Q: What does RPBE//r²SCAN+rVV10 give for the reaction 1/2 H2(g) → H(surface) on H/Nb(110) with 26.1 H atoms nm⁻² adsorbed on the originally clean surface (0.92 nm² surface cell) (remark: r2SCAN+rVV10 missed its lab check)?
A: The mean differential reaction energy over the range from zero to this coverage is -0.55 eV and the avg. reaction energy, initial coverage 19.5 nm⁻², final coverage as stated is -0.30 eV.

Task: estimate the r²SCAN+rVV10 result for the reaction I(g) → I(surface) on initially clean Si(100)-p(2×2) with buckled dimers after adsorption of 3.4 I atoms per nm² (1.18 nm² surface cell) (remark: this method missed its lab check on metals).
Answer: mean differential reaction energy over the range from zero to this coverage -3.08 eV

Q: What does r²SCAN+rVV10 give for the reaction 1/2 Cl2(g) → Cl(surface) on initially bare Rh(111), after adsorbing 8.0 Cl per nm² (0.75 nm² cell) (remark: this method missed its lab check; r2SCAN+rVV10's magnetism here may be an artefact)?
A: The mean differential reaction energy over the range from zero to this coverage is -2.03 eV and the avg. reaction energy, initial coverage 5.4 nm⁻², final coverage as stated is -1.30 eV.

Task: estimate the r²SCAN+rVV10 result for the reaction HCl(g) → HCl(surface, split or whole) on GaN(10-10) with OH singly capping each uppermost Ga and H singly capping each uppermost N, at an adsorbed HCl loading of 1.0 per nm² (0.99 nm² surface cell) (remark: not checked against measurements; a rebuilt layer, which a real surface needn't reach).
Answer: mean differential reaction energy over the range from zero to this coverage -1.52 eV

Task: estimate the RPBE//r²SCAN+rVV10 result for the reaction 1/2 Br2(g) → Br(surface) on Br/W(110) with 10.6 Br atoms nm⁻² adsorbed on the originally clean surface (0.85 nm² surface cell) (remark: r2SCAN+rVV10 missed its lab check).
Answer: mean differential reaction energy over the range from zero to this coverage -1.31 eV and avg. reaction energy, initial coverage 7.1 nm⁻², final coverage as stated -0.16 eV

Q: What does rev-vdW-DF2//r²SCAN+rVV10 give for the reaction HCl(g) → HCl(surface, split or whole) on (10-10) face of β-Si3N4 (4.5 NH2 + 4.5 NH per nm²) after adsorption of 4.5 HCl per nm² (1.32 nm² surface cell) (remark: not checked against measurements)?
A: The mean differential reaction energy over the range from zero to this coverage is -1.17 eV and the avg. reaction energy, initial coverage 3.0 nm⁻², final coverage as stated is -0.99 eV.

Task: estimate the r²SCAN+rVV10 result for the reaction HBr(g) → Br(surface) + 1/2 H2(g) on Br/Mo(211) with 2.1 Br atoms nm⁻² adsorbed on the originally clean surface (0.97 nm² surface cell) (remark: this method missed its lab check; its electronic state is in doubt; r2SCAN+rVV10's magnetism here may be an artefact).
Answer: mean differential reaction energy over the range from zero to this coverage -2.79 eV

Task: estimate the HSE06//r²SCAN+rVV10 result for the reaction HBr(g) → Br(surface) + 1/2 H2(g) on initially clean, unterminated 4H-SiC(11-20) after adsorbing 1.9 nm⁻² of Br (1.07 nm² surface cell) (remark: r2SCAN+rVV10 missed its lab check on metals).
Answer: mean differential reaction energy over the range from zero to this coverage -1.15 eV

Q: What does RPBE//r²SCAN+rVV10 give for the reaction O(surface) + 2 HF(g) → 2 F(surface) + H2O(g) on fluorinated m-HfO2(001) (7.6 bridging F nm⁻²) after exchange of 5.7 O nm⁻² for 2 F apiece (1.05 nm² surface cell) (remark: not checked against measurements; the starting surface has a lower form)?
A: The mean differential reaction energy over the range from zero to this coverage is -0.90 eV and the avg. reaction energy, initial coverage 3.8 nm⁻², final coverage as stated is -0.17 eV.

Task: estimate the RPBE//r²SCAN+rVV10 result for the reaction 1/2 Cl2(g) → Cl(surface) on Cl/Au(111) with 13.7 Cl atoms nm⁻² adsorbed on the originally clean surface (0.87 nm² surface cell) (remark: r2SCAN+rVV10 missed its lab check; a rebuilt layer, which a real surface needn't reach).
Answer: mean differential reaction energy over the range from zero to this coverage -0.35 eV and avg. reaction energy, initial coverage 10.3 nm⁻², final coverage as stated -0.15 eV

Task: estimate the (RPA+rSE)@PBEsol//r²SCAN+rVV10 result for the reaction H2S(g) → S(surface) + H2(g) on initially clean Ge(100)-p(2×2) with buckled dimers after adsorption of 9.4 S atoms per nm² (1.28 nm² surface cell) (remark: r2SCAN+rVV10 missed its lab check on metals; a rebuilt layer, which a real surface needn't reach).
Answer: mean differential reaction energy over the range from zero to this coverage -0.98 eV

Task: estimate the RPBE//r²SCAN+rVV10 result for the reaction F(g) → F(surface) on initially bare HfN(100), after adsorbing 19.6 F per nm² (0.81 nm² cell) (remark: not checked against measurements; a rebuilt layer, which a real surface needn't reach; the slab may be too thin).
Answer: mean differential reaction energy over the range from zero to this coverage -5.38 eV